Simulation summary

With DFT (r2SCAN), we obtain for ordered InP0.5As0.5 [No. 6] (+0.8% (001) biaxial strain) a lattice parameter a of 7.414 Å, a lattice parameter b of 4.283 Å, a c-axis lattice parameter of 10.35 Å, a density of 5.088 g/cm³, a mean NN distance of 2.586 Å and a shortest P–neighbor distance in the first coordination shell of 2.564 Å. Calculations on Cd3Zn3S2Se4 [Pm] with DFT (r2SCAN) yield a lattice parameter a of 7.107 Å, a lattice parameter b of 4.091 Å, a c-axis lattice parameter of 10.13 Å, a density of 5.150 g/cm³, a mean NN distance of 2.458 Å and a conventional unit-cell parameter β of 90.26 degrees. Calculations on In2AlPAs2 [No. 6] (uniaxial strain ∥ [001]: +2%) with DFT (r2SCAN) yield a lattice parameter a of 7.180 Å, a lattice parameter b of 4.148 Å, a c-axis lattice parameter of 10.43 Å, a density of 4.676 g/cm³, a mean NN distance of 2.514 Å and a shortest Al–neighbor distance in the first coordination shell of 2.386 Å. With r2SCAN+D3(BJ), we obtain for Na2La2SbCl5 [No. 139] a lattice parameter a of 6.138 Å, a c-axis lattice parameter of 17.89 Å, a density of 3.069 g/cm³, a mean NN distance of 2.881 Å, a shortest La–neighbor distance in the first coordination shell of 2.744 Å and a maximum first-shell La–neighbour separation r_max of 3.069 Å. With DFT (r2SCAN), we obtain for Pd2Te [P63/mmc] a lattice parameter a of 3.954 Å, a c-axis lattice parameter of 8.654 Å, a density of 9.651 g/cm³ and a mean NN distance of 2.696 Å. With HSE06+D3, we obtain for WS2 [No. 187] (at a pressure of 1 GPa) a lattice parameter a of 3.135 Å, a c-axis lattice parameter of 18.98 Å, a density of 7.646 g/cm³, a mean NN distance of 2.388 Å, a shortest W–neighbor distance in the first coordination shell of 2.388 Å and a maximum first-shell W–neighbour separation r_max of 2.388 Å. In the lab, WS2 (phase not stated) at ambient pressure shows a density of 7.5 g/cm³ (hexagonal). With DFT (r2SCAN), we obtain for Mg2GeSe4 [Fd-3m] a lattice parameter a of 10.88 Å, a density of 4.509 g/cm³, a mean NN distance of 2.490 Å, a shortest Mg–neighbor distance in the first coordination shell of 2.688 Å and a maximum first-shell Mg–neighbour separation r_max of 2.688 Å. Calculations on Cd7BeS6Se2 [No. 156] (+2% (11-20) biaxial strain) with hybrid DFT (HSE06) yield a lattice parameter a of 4.161 Å, a c-axis lattice parameter of 27.68 Å, a density of 4.686 g/cm³, a mean NN distance of 2.497 Å, a shortest Cd–neighbor distance in the first coordination shell of 2.547 Å and a maximum first-shell Cd–neighbour separation r_max of 2.676 Å.